Task: estimate the DD-r²SCANH result for Pb6SSe2Te3 [P3m1].
Answer: calculated widest gap near the Fermi level 0.894 eV and calculated gap between filled and empty levels 0.894 eV

Task: estimate the PBEsol result for a (100)-oriented slab of Al2AuGaLa (~9 Å thick ({100} of the parent tetragonal lattice), outermost Al replaced by In).
Answer: density of states within about 0.2 eV of the Fermi level 0.575 states/eV per atom

Q: What does HSE06 give for HgSb2Se2Cl2 [C2/m]?
A: The calculated band gap is 1.5 eV.

Q: What does HISS give for the (110) face of Ag5La4Sr [P4/mmm] (8.0 Å slab) (remark: doubtful: the cells may differ in a second way, such as a distortion that only some of them made, so their differences needn't come from the stated change)?
A: The work function is 2.9 eV.

Q: What does PET-OMat-S (machine-learned potential) give for the (100) face of Si2Ta2Ti [P4/mbm] (9.9 Å slab)?
A: The surface energy is 2.6 J/m2.

Q: What does PBEsol give for Fe3Pt [I4/mmm]?
A: The lowest optical phonon at the zone centre (negative if imaginary) is 86.86 cm⁻¹.

Task: estimate the SCAN+rVV10 result for neutral antisite C on the Si sublattice (C_Si) (site 6 of 10) in ordered Ge0.5Si6.5C [Cm] (32 atoms per supercell).
Answer: density of states within about 0.4 eV of the Fermi level 0.085 states/eV per atom

Q: What does PBEsol give for neutral antisite Mg on the Ga sublattice (Mg_Ga) in GaMgPd [P-6m2] (36 atoms per supercell)?
A: The density of states within about 0.4 eV of the Fermi level is 0.314 states/eV per atom.

Task: estimate the PBEsol result for Nb4Ni3Pt [Fmm2] (remark: doubtful: the cell and its end members may not have kept one structure).
Answer: energy of mixing from NbPt and NbNi in the Pmma structure 21.35 meV/atom

Task: estimate the LDA result for the (11-20) face of N3Y4 [R-3m] (8.6 Å slab) (remark: doubtful: it includes the strain energy of another functional's geometry).
Answer: surface energy 2.0 J/m2

Q: What does TASK give for a neutral C vacancy defect (Vac_C) (site 2 of 2) in C3W4 [I4/mmm] (35 atoms per supercell)?
A: The density of states within about 0.4 eV of the Fermi level is 0.380 states/eV per atom.

Task: estimate the OFR2 result for a Cd-on-Au substitution (Cd_Au) in Al3Au2Y3 [P31m] (1/6 substitution) (remark: doubtful: it includes the strain energy of another functional's geometry).
Answer: substitution energy 1.4 eV

Task: estimate the DSH result for an Ag-on-Al substitution (Ag_Al) in AlO3Sc perovskite [Pnma] (1/8 substitution).
Answer: calculated gap between filled and empty levels 3.917 eV, net spin moment of the cell 2 μB and largest spin moment on one atom 0.813 μB

Q: What does r²SCAN give for GaPSe2Te2 [P1]?
A: The volume is 31 Å³/atom.

Q: What does OFR2 give for ZrCu4Al8 [Immm]?
A: The density of states within about 0.4 eV of the Fermi level is 0.332 states/eV per atom.

Task: estimate the HSE06 result for the (100) face of AuCuLa2 [Pmn21] (9.3 Å slab) (remark: doubtful).
Answer: density of states within about 0.2 eV of the Fermi level 0.809 states/eV per atom